First-principles data

DFT-HSE06 gives a Si-site vacancy close to the SiO$_2$/Si$_{0.25}$Ge$_{0.75}$(001) interface with relaxed Si$_{0.25}$Ge$_{0.75}$ (2.4 Å into the Si0.25Ge0.75 from interface 1, at a site bonded to 2 Ge + 2 Si) (remark: one site in one model; the defect moves or rebonds away from this site; includes a wider rearrangement of the stack; its rebonding leaves an atom further out short of a bond; not converged with the cell's size; this method missed its lab check) an energy of the -2/-3 transition level relative to the valence-band edge of Si$_{0.25}$Ge$_{0.75}$ of 0.77 eV, an energy from the -2/-3 defect transition level up to the Si$_{0.25}$Ge$_{0.75}$ CBM of 0.06 eV, an ε(-2/-3) − E$_{VBM}$, a-SiO$_2$ of 5.13 eV and an E$_C$ − E$_t$ (-2/-3, a-SiO$_2$) of 2.34 eV. DFT-r2SCAN gives a (1 1 1)-oriented surface of tetragonal titanium dioxide (TiO$_2$) [P4$_2$/mnm, no. 136] (rutile-type structure, 15.3 Å slab, with a stepped cut in a cell of 5.46 × 10.69 Å at 102°, for the O atom 0.09 Å below the outermost atom) (remark: may depend on the slab's thickness; the clean faces are a reconstruction, which may need heat to form) a Bader charge of -1.05 e and a closest O-Ti contact of 1.79 Å. rev-vdW-DF2 gives the surface reaction SiICH2CHCH2_ads → SiCH2CHCH2_ads + I_ads on CoSi2(110), Co/Si termination (remark: not checked against measurements; the surface itself rearranges) an energy of reaction with all species adsorbed separately of -0.11 eV. r2SCAN on r2SCAN+rVV10 geometries gives a Ta atom (bonded to 5 N) of intact adsorbed Ta(NMe2)5 on clean α-Al$_2$O$_3$(0001) (coverage 0.73 per nm²) (remark: partly dissociated, with a bond stretched by over 18%; at best metastable, as a reacted form is lower) a Ta Bader charge (ground state) of 2.48 e, a Ta Bader charge (core-hole state, incl. hole charge) of 2.18 e and a number of electrons gained by the adsorbate on core-hole formation from Bader analysis, which overestimates the charge transfer of 0.14. PBEsol at r2SCAN's lattice predicts that Si on C's site next to interstitial C in C [Fd-3m] (charge +1, C1 but nearly Cs symmetry) has a minimum C-C bond distance at the defect site of 1.303 Å. HSE06 ΔSCF on r2SCAN+rVV10 geometries gives a Si atom (in Cl4Si2; bonded to 2 Cl and Si, and to O of the surface; one of 2 alike) of reacted Si2Cl6 (split into Cl4Si2 (on O) and 2 × Cl (on Hf)) on bare monoclinic HfO2(001) (coverage 0.95 per nm²) (remark: not checked against measurements; the surface is metastable, as it has a lower form; other products may be lower) a Si 2p3/2 CLS vs. the Si site with 3 Cl and one Si as bonded neighbors in gas-phase Si$_2$Cl$_6$ of -2.09 eV. DFT-HSE06 predicts that the As$_\text{Si}$–Cl$_\text{C}$ pair in 4H-silicon carbide (on the hexagonal site of Si and the quasi-cubic site of C, net spin 0 μB at charge +2 and 1 μB at charge +1, in a metastable form at charge +1) (remark: such barriers missed their lab check, and real ones can be far lower) has a classical thermal barrier for hole capture from the 1D configuration-coordinate model, starting charge state +1 of 1.91 eV and a Marcus hole-capture barrier, q = +1 of 1.69 eV. HSE06 on r2SCAN geometries gives MgZnO$_2$ (Pmc2₁) with 6.25% In substitution for Zn (1.3×10²¹ cm⁻³) (ordered alloy, periodic array of neutral dopants, at the undoped r2SCAN lattice, no spin-orbit coupling) (remark: this method missed its lab check) an optical effective mass along a of the undoped host in the rigid-band approximation at the same electron concentration of 0.480 m_0, a b-axis optical mass m*$_{opt}$ (undoped host, rigid bands, same electron concentration) of 0.496 m_0 and a c-axis optical effective mass of the undoped host at the same electron density in the rigid-band approximation of 0.488 m_0. ωB97X-D3(BJ) gives the oxidative addition reaction Pt(CH$_2$CHCH$_2$)$_2$ + SiH$_4$ → PtH(CH$_2$CHCH$_2$)$_2$(SiH$_3$) in the gas phase a Hirshfeld stockholder charge of the first reactant's platinum atom of 0.27 e, an internuclear distance of the reacting Si–H bond in the second reactant of 1.48 Å, a Mayer bond order of the reacting Si-H bond in the second reactant of 0.96 and a Hirshfeld atomic charge q(Si) in the second reactant of 0.29 e. r2SCAN+rVV10 predicts that P21/c-phase Hf$_{0.5}$Zr$_{0.5}$O$_2$ with 3.12% of the cation sites taken by Al and 1.56% of the anion sites taken by H (stress-free, one quasi-random Zr16Hf15AlO63H cell) has an average Born effective charge of Al of 3.38 e, an average Born effective charge of Hf of 5.15 e, an average Born effective charge of Zr of 5.23 e, an average Born effective charge of O of -2.59 e and an average Born effective charge of H of -0.89 e. ωB97X-D3(BJ) predicts that the transition state of the gas-phase silylation Rh(EtCp)(cod) + SiH4 → Rh(SiH3)(cod) + EtCpH (singlet path, step 2 of 2; EtCpH: 1-ethylcyclopentadiene, cod: 1,5-cyclooctadiene) has a distance between the H and C atoms that become bonded in the reaction of 1.64 Å and a H-C Mayer bond order (bond formed by the reaction) of 0.34. r2SCAN molecular dynamics predicts that the recoil ejection of F from the surface of α-cristobalite SiO2(101) with 4.9 single silanols per nm², then modified (added HF: 4.9 per nm²) (kick along the outward normal to the F atom, which has no covalent bonds to the surface and lies 1.97 Å below the highest atom, 1.63 nm² cell at 0 K, one trajectory after a recoil of 3.608 eV, the departing fragment being the kicked atoms with any ligands that hung on them, less any that have broken away) (remark: may be off, as the trajectory didn't conserve energy well) has a kinetic energy of the departing fragment along the surface normal at t = 98.86 fs of 0.90 eV, a kinetic energy of the departing fragment along the surface normal at t = 115.78 fs of 0.78 eV, a kinetic energy of the departing fragment along the surface normal at t = 133.27 fs of 0.86 eV, a kinetic energy of the departing fragment along the surface normal at t = 151.78 fs of 0.73 eV and a kinetic energy of the departing fragment along the surface normal at t = 172.07 fs of 0.59 eV. TASK gives an In vacancy near the interface of Al$_2$O$_3$ on In-terminated InP(001) (0.2 Å into the InP from interface 1, the upper cation-terminated (001) face of InP against Al2O3, at a site bonded to 3 O + 2 P) (remark: one site in one model; the defect moves or rebonds away from this site; includes a wider rearrangement of the stack; the same calculation in HSE06 missed its lab check) a defect effective U parameter centered on charge state +2 of -1.61 eV and a defect effective U parameter centered on charge state +1 of 3.20 eV. HSE06 on r2SCAN geometries predicts that a Ga atom (neighbours O at 1.82, 1.87 and 1.90 Å; H at 1.65 Å; nearest metal In at 3.23 Å; 1.65 Å from the defect) at an O vacancy holding two H (charge +2; as one H on metal and a hydroxyl; the missing O was bonded to 2 In, 1 Ga and 1 Zn; nearest metals Zn at 1.8 Å, Ga at 1.9 Å, In at 2.8 Å, In at 2.8 Å and In at 3.2 Å) in amorphous oxide with a metal composition of In:Ga:Zn = 3:2:1 (remark: such values missed their lab check; a learned potential made the glass) has a C_Q(⁷¹Ga) of -17.1 MHz and an EFG asymmetry parameter η of 0.22. r2SCAN on HSE06 geometries predicts that Ge on Zr's site next to Si on Zr's site in monoclinic ZrO2 [P21/c] (charge -1, spin 1/2, about C1 symmetry, nucleus: Si with 4 O at 1.65 to 1.71 Å, part of the defect, 3.95 Å from the atom with the most spin) (remark: this charge is never the stable one; the isotropic part lacks core polarization) has an isotropic HFCC of ²⁹Si of -3.06 MHz and an axial spin-dipolar term b of the ²⁹Si A-tensor (A∥ = a$_{iso}$ + 2b) of 0.23 MHz. DFT-PBEsol predicts that the band of the skeletal bend at Si bonded to B and three Si (mixed with the torsion of BH2 bonded to B; motion of the slab's own bonds; one mode per cell) at the reacting site after the step Si-H* + B2H6 → Si-B2H5* + H2 on Si(100)-(2×1), with one H on each dimer atom (1.2 nm² cell) (remark: the product may have lower forms) has a harmonic frequency ω of 442 cm-1.